gas-phase reaction TaF4(OSiMe3) → TaF4 + OSiMe3 / a collision-limit estimate on ωB97M-V//PBE0-D3(BJ) (remark: not checked against measurements) / upper limit of log10 k∞ (k∞ in s⁻¹) at 200 °C -38.3 / upper limit of log10 k∞ (k∞ in s⁻¹) at 300 °C -28.3 / upper limit of log10 k∞ (k∞ in s⁻¹) at 400 °C -21.2
tetragonal P42/nmc Hf0.5Zr0.5O2 with Al and Ta substituting 6.25% and 6.25% of the cations, respectively, zero stress, one Hf14Zr14Al2Ta2O64 special quasirandom structure (SQS) / r2SCAN+rVV10 (remark: not checked against measurements; the tetragonal cell is distorted, and is tetragonal only on average) / theoretical energy gap (counting any defect levels) 4.29 eV
B at the Mo/SiO2 coincidence phase boundary, (110) plane of Mo against the O-terminated (0001) plane of α-quartz SiO2, solute replacing the most compressed Mo atom, one per 1.19 nm², 17:6 surface-cell coincidence, 4.7° rotation, strain on SiO2 -0.9% and -4.3% / r2SCAN meta-GGA (remark: not checked against measurements; an idealized interface, with no sites tried inside the SiO2; the partner has distorted) / solute segregation energy, referenced to an interstitial site in bulk Mo (negative values favour segregation) -1.81 eV
TiO2 in the anatase structure with Ti-site substitution of 4 Sn per 8 f.u., single stress-free SQS cell, P2221, axes as in undistorted anatase, a ≤ b / PBEsol on r2SCAN+rVV10 geometries (remark: this method missed its lab check) / optical dielectric constant ε_opt (E ∥ a) 5.22 / electronic dielectric constant ε_∞ along b 5.22 / electronic (ion-clamped) permittivity along c 5.07
β-carborundum, Ca at the Si position / DD-RSH-CAM / r_min(Ca–C), charge state q = -1 2.22 Å / displacement of Ca from the lattice site in charge state -1 0.17 Å / r_min(Ca–C), charge state q = -2 2.21 Å / displacement of Ca from the lattice site in charge state -2 0.01 Å
HF-covered Ge(100), 6.3 molecules/nm² adsorbed on the clean p(2×2) buckled-dimer reconstruction, removal of one surface atom as GeF4(g), 1.28 nm² surface cell / HSE06//r2SCAN+rVV10 (remark: not checked against measurements; a rebuilt layer, which a real surface needn't reach; an upper bound) / E_removal (easiest site found, any ligands from the surface) 2.45 eV
α-cristobalite SiO2(101) with 4.9 single silanols per nm², reaction O-Si(nPr)Cl2* + H2O → O-Si(nPr)Cl(OH)* + HCl (co-reactant's ligand exchange; following O-H* + Si(nPr)Cl3 → O-Si(nPr)Cl2* + HCl; the grafted Si is bonded to one O of the surface), 1.63 nm² cell / HSE06-D3(BJ)//r2SCAN+rVV10 (remark: r2SCAN+rVV10 missed its lab check on barriers) / ΔE‡ (from the adsorbed state) 0.67 eV / transition state energy with respect to the isolated reactants 0.10 eV / activation energy of the reverse reaction starting from the adsorbed products 0.86 eV / overall reaction barrier, maximum energy rise from any state to a subsequent state, including product desorption 0.67 eV
H-covered Si(111), reaction Si2H6(g) + H* → Si2H5* + H2(g) (exchange with a surface group; the molecule's Si atom gives one of its own H atoms to the leaving group, and takes the surface's) at a surface Si atom, 1.15 nm² cell / r2SCAN+rVV10 / Si-Si distance at the transition state (a bond that the reaction forms) 4.36 Å / TS bond length of the new Si-H bond 3.16 Å / H-H distance at the transition state (a bond that the reaction forms) 1.06 Å / Si-H distance at the transition state (a bond that the reaction breaks, shortest of 3) 1.49 Å / Si-H distance at the transition state (a bond that the reaction breaks, longest of 3) 1.65 Å / TS imaginary frequency (lower bound) 738 1/cm
dissociative attachment process e + MoO2HCl → H + MoO2Cl⁻ in the gas phase / B2GP-PLYP-D3(BJ)//ωB97X-D3(BJ) (remark: not checked against measurements; a ground state's spin is unsure) / thermodynamic energy threshold E_thr at 0 K 0.70 eV
Y,F-codoped t-ZrO2 (P42/nmc) with 6.25% Y on the cation sublattice and 3.12% F on the anion sublattice, zero stress, one Zr30Y2O62F2 special quasirandom structure (SQS) / r2SCAN+rVV10 (remark: not checked against measurements) / mean high-frequency relative permittivity 4.97
a-Al2O3 (7.2 OH/nm²), N,N-dimethylaniline adsorbed, 1.11 nm² supercell, gas pressure 10 Pa / transition-state theory on HSE06-D3(BJ)//r2SCAN+rVV10 (remark: not checked against measurements; one patch of a glass that a learned potential made; the slab has a lower form) / log10 of the equilibrium fractional coverage by the intact molecule at 250 °C, ignoring reactions -2.6
C (Fd-3m), S on C's site, neutral, 1e20 defects/cm³ / r2SCAN + T-matrix and Boltzmann transport (remark: this method missed its lab check) / LTC at 300 K with a 20 nm boundary MFP 56.8 W/(m·K) / LTC at 300 K with a 100 nm boundary MFP 132 W/(m·K) / LTC at 300 K with a 1000 nm boundary MFP 227 W/(m·K)
peroxide defect formed by hole self-trapping (charge state +2) in a-In2O3, Fermi level at the conduction band minimum, against the perfect film / DD-PBE0 (remark: a learned potential made the glass; not checked against measurements, and a related check on crystals missed) / standard deviation over sites at the top of the valence band of the formation energy (charge +2) 0.12 eV
bare Cu(111), bis(cyclopentadienyl)ruthenium adsorbed on a full inhibitor layer of ethanol (bound by EtOH → C2H5O* + ½ H2; 4.7 per nm²), less one molecule per cell,, 1.48 nm² cell / transition-state theory on r2SCAN+rVV10 (remark: not checked against measurements; with estimated vibrations) / Arrhenius E_des for intact molecular desorption at 250 °C 0.61 eV / log10 of the prefactor of molecular desorption in s⁻¹ at 250 °C 16.3 / common logarithm of k_des in s⁻¹ for the molecularly adsorbed species leaving intact at 150 °C 9.0 / common logarithm of k_des in s⁻¹ for the molecularly adsorbed species leaving intact at 250 °C 10.4 / common logarithm of k_des in s⁻¹ for the molecularly adsorbed species leaving intact at 350 °C 11.3
SiH(NMe2)3 adsorbed on bare Pt(111), undissociated, 0.94 molecules/nm² / vdW-DF2 (remark: the same calculation in r2SCAN+rVV10 missed its lab check; at best metastable, as a reacted form is lower in r2SCAN+rVV10) / adsorbate binding energy E_b (more negative = stronger binding) -1.32 eV
gaseous PtBr3⁻, anion of: platinum tribromide / ωB97M-V//ωB97X-D3(BJ) / ground-state multiplicity 1
stack of amorphous Al2O3 on bixbyite In2O3(001), interface ID: 2 / TASK (remark: one small model of the interface; the same calculation in HSE06 missed its lab check) / valence band offset (VBM of bixbyite In2O3 less that of amorphous Al2O3) -0.54 eV / conduction band offset (CBM of amorphous Al2O3 less that of bixbyite In2O3) 3.98 eV
HF/a-InGaZnO4 (coverage 12.0 nm⁻², clean starting surface), removal of one surface atom as ZnF2(g), 1.16 nm² surface cell / HSE06//r2SCAN+rVV10 (remark: not checked against measurements; a rebuilt layer, which a real surface needn't reach; an upper bound; one patch of a glass that a learned potential made) / E_removal (easiest site found, any ligands from the surface) 2.63 eV
Ru(0001) surface covered by a quarter monolayer of oxygen on hcp sites in a (2×2) pattern, reaction Hf(NEtMe)4 → Hf(NEtMe)3* + NEtMe* (Hf(NEtMe)4 = tetrakis(ethylmethylamido)hafnium), 1.01 nm² supercell / r2SCAN+rVV10 (remark: this method missed its lab check on barriers; crowded by its periodic images) / barrier height measured from the adsorbed state 0.17 eV / TS energy relative to separated reactants -2.94 eV
cubic BAs (F-43m), Cr on B's site, with the pure elements as reservoirs / HSE06 hybrid DFT (remark: a hybrid suits this metal reservoir poorly; not checked against measurements) / E_form (E_F at midgap) 3.01 eV / stable charge state q at midgap E_F 0.00 e / defect formation energy at the valence band maximum (q = +1) 2.60 eV / defect formation energy at the valence band maximum (q = 0) 3.01 eV / defect formation energy at the valence band maximum (q = -1) 4.32 eV
monoclinic gallia, Ti at the Ga position, at the 4i position with 6 O nearest neighbours at 2.00 Å on average / HSE06 hybrid DFT / r_min(Ti–O), charge state q = +1 1.86 Å / displacement of Ti from the lattice site in charge state +1 0.07 Å / r_min(Ti–O), charge state q = 0 1.96 Å / displacement of Ti from the lattice site in charge state 0 0.02 Å
Si-O bond breaking by HF(aq) in SiO2 modeled as a Si(OH)F2-OSiH3 cluster, 3 added explicit waters, c(etchant) = 1 mol/L, along the associative path / LC-ωPBE-D3(BJ)/SMD//B3LYP-D4 (remark: this method missed its lab check) / effective activation Gibbs energy at 25 °C (maximum rise above the lowest preceding minimum, reactants included) 38.4 kJ/mol / lg(k/s⁻¹) per bond from Eyring theory at 25 °C and c(etchant) = 1 mol/L 6.1
P_Al at the (211) twin boundary in θ-CuAl2, X_Al substitutional at the GB, distance to GB plane 1.9 Å, one X atom per 0.74 nm² / r2SCAN meta-GGA (remark: not checked against measurements; the solute relaxes over 1 Å off that site) / solute segregation energy, referenced to a substitutional site in bulk CuAl2 (negative values favour segregation) -0.34 eV
gas-phase ion-pair formation e⁻ + HfCpBr3 → HfCpBr2⁺ + Br⁻ + e⁻ / B2GP-PLYP-D3(BJ)//ωB97X-D3(BJ) (remark: not checked against measurements) / thermodynamic energy threshold E_thr at 0 K 7.87 eV
the reaction SiI3* → SiI2* + I* on Si-terminated tetragonal MoSi2(112) / optB88-vdW//rev-vdW-DF2 (remark: the same calculation in rev-vdW-DF2 missed its lab check) / reaction barrier measured from the adsorbed reactant 0.33 eV
gas-phase dissociation NiCl2(py) → NiCl(py) + Cl, py: pyridine / PBE0-D3(BJ)//ωB97X-D3(BJ) (remark: not checked against measurements) / BDE(0 K) 3.42 eV
gaseous bis(1-dimethylamino-2-methyl-2-propoxo)germanium (Ge(dmamp)2), C atom (bonded to 2 H, N and C; C-N 1.47 Å, C-C 1.56 Å), isolated molecule / PBEsol ΔSCF on r2SCAN+rVV10 geometries / carbon 1s ionisation energy referred to the vacuum level and calibrated against one measured line 290.72 eV / C 1s chemical shift referenced to the carbon atom bonded to 4 H in the free CH4 molecule -0.12 eV
Li interstitial in carbon-doped oxide (SiCOH) with CH3:Si = 2:3, +1 charge state, average over supercells / DD-PBE0 on r2SCAN geometries (remark: not checked against measurements; the glass is a bond-switching model) / migration barrier over 10 Å from the lowest-energy site 0.84 eV
(-111)-oriented monoclinic HfO2 after surface hydroxylation (2.3 × 10¹⁴ terminal and 2.3 × 10¹⁴ bridging OH groups/cm²), surface O atom (bonded to Hf, and to Hf of the adsorbate; accepting an H bond from O; level with the adsorbate-free surface's top heavy atom) beside the adsorbed product of the step O-H* + Hf(NEt2)4 → O-Hf(NEt2)3* + HNEt2, θ = 0.76 nm⁻² / PBEsol ΔSCF on r2SCAN+rVV10 geometries (remark: its lab check passed, but had no case like this; the product may have lower forms) / E_B(O 1s) (adsorbate-free surface E_vac = 0, calibrated to one experimental line) 534.96 eV / O 1s CLS relative to the substrate component -0.39 eV
bare Mo(110), C atom (in C8H24N4Ta; bonded to 3 H and N; one of 8 alike) of reacted Ta(NMe2)5 (split into C8H24N4Ta (on Mo) and C2H6N (on Mo)), coverage 0.89 per nm² / r2SCAN ΔSCF on r2SCAN+rVV10 geometries (remark: not checked against measurements; other products may be lower; the hole is probably overscreened in this small cell; a charge-transfer final state, so the main line may lie higher) / C 1s CLS vs. C bonded to 3 H and N in gaseous pentakis(dimethylamido)tantalum(V), aligned to the vacuum level by adding the adsorbate-free slab's work function -0.19 eV / final-state (screening) part of the C 1s shift (relative to C bonded to 3 H and N in gaseous Ta(NMe2)5, after adding the adsorbate-free surface's work function) -1.52 eV
wurtzite GaN:Si with 18.8% cation-site substitution and 6.25% of cation sites vacant for charge compensation, σ = 0, Ga36Si9N48 SQS (one configuration), lowest path found for P reversal of 48 f.u., no constraint on the path / r2SCAN+rVV10 / transition-state cell volume normalized per cation site 21.81 Å³ / c/a (TS) 1.631 / theoretical energy gap (at the transition state) 2.08 eV
amorphous indium gallium zinc oxide with an atomic ratio of In:Ga:Zn = 10:1:1, In atom (with a share of the trapped electrons; neighbours O at 2.16, 2.18 and 2.22 Å; nearest metal In at 2.90 Å; 2.62 Å from the defect) at interstitial H (charge -1; as a hydroxyl; nearest metals In at 2.4 Å, In at 2.5 Å, In at 2.5 Å, In at 2.6 Å and In at 3.1 Å) / LAK on r2SCAN geometries (remark: such values missed their lab check, which had only other elements; a learned potential made the glass; it may ionize in a larger cell; metals trap two of the electrons, and in HSE06 such forms are almost never as stable as charge +1; includes a lasting rearrangement of the glass) / ¹¹⁵In quadrupolar coupling constant C_Q -232 MHz / asymmetry parameter η of the electric field gradient tensor 0.75